DFT results

Task: estimate the derived from perturbation theory for the dielectric response (r²SCAN) result for ordered LiBr0.5Cl0.5O2 in Cm, no. 8.
Answer: in-plane optical anisotropy Δn 0.316

Task: estimate the hybrid DFT (HSE06) result for Li2CrO3 in Immm, no. 71.
Answer: calculated smallest direct band-gap energy E_g,dir 1.18 eV and theoretical density 3.91 g/cm3

Task: estimate the DFT (r2SCAN) result for PbBiPo in P4/nmm, no. 129 (wavelength: 250, thickness: 10).
Answer: b* value -2, C* value in CIELAB colour space 3, α_sol (flat surface) 24 %, light transmittance τ_v of a layer of thickness 10 nm under daylight illumination 18 %, hyperbolic bandwidth 0.00 eV and reflectance difference between polarizations at 250 nm 20 points

Q: What does DFT (r2SCAN) give for ordered Ba0.5Ca0.5NbO3 in Imm2, no. 44?
A: The average interband ε_2 from 800 to 2500 nm is 1.2, the ⟨σ_abs⟩/V over the 700–1350 nm band for a small sphere in H₂O is 46.1 μm² per μm³ and the ⟨σ_abs⟩/V over the 400–700 nm band for a small sphere in H₂O is 11.1 μm² per μm³.

Task: estimate the r²SCAN+rVV10 result for Ba2HOI in Cmme.
Answer: volume per atom 28.0 Å3/atom

Q: What does hybrid DFT (HSE06) give for half-Heusler TaFeSb in F-43m?
A: The calculated smallest direct band-gap energy E_g,dir is 2.42 eV.

Task: estimate the DFT (PBEsol) result for Sr2CdZn3 in P-6m2 (wavelength: 555, thickness: 10).
Answer: lowest of the three principal plasma energies 5.04 eV, intermediate-to-maximum principal plasma frequency ratio 1, reflectance at 555 nm 68 %, plasmonic FOM (−Re ε/Im ε) at 555 nm 1.38, perceptual lightness L* 86 and colour coordinate a* -6

Task: estimate the DFT (PBEsol) result for niobium monoselenide in P-6m2, no. 187.
Answer: formation energy per atom -0.67 eV per atom

Q: What does DFT (r2SCAN) give for LiAuBi in F-43m, no. 216?
A: The lowest of the three principal plasma energies is 5.77 eV, the α_sol (flat surface) is 42 %, the plasmonic FOM (−Re ε/Im ε) at 633 nm is 0.00, the reflectance at 633 nm is 44 % and the light transmittance τ_v of a layer of thickness 10 nm under daylight illumination is 44 %.

Q: What does DFT (r2SCAN) give for Lu6YOs3 in P4/mmm, no. 123?
A: The net spin moment is 0.00 μ_B/atom.

Q: What does DFT (r2SCAN) give for stannite Cu2BeSnS4?
A: The calculated E_g is 0.33 eV.

Q: What does DFT (r2SCAN) give for LiPt3Sn2 in R-3m, no. 166?
A: The theoretical density is 12.96 g/cm3, the ΔE vs. competing phases is 80 meV atom⁻¹, the E_coh is 4.76 eV per atom and the N(E_F) is 0.31 per eV per atom.